Task: estimate the HSE06 hybrid DFT result for Lu$_{2}$SnSe (R-3m, #166).
Answer: calculated band-gap energy 0.0 eV

Task: estimate the r2SCAN+rVV10 result for Zr$_{2}$CoSi$_{2}$ (C2/m, #12) (ε_[010] = +1.6%, uniaxial).
Answer: calculated band-gap energy 0.0 eV

Q: What does HSE06 hybrid DFT give for BaSrCaB$_{2}$O$_{6}$ (Cm, #8)?
A: The calculated band-gap energy is 5.6 eV.

Task: estimate the optB88-vdW result for Zr$_{2}$MoS$_{6}$ (C2/m, #12).
Answer: calculated band-gap energy 0.0 eV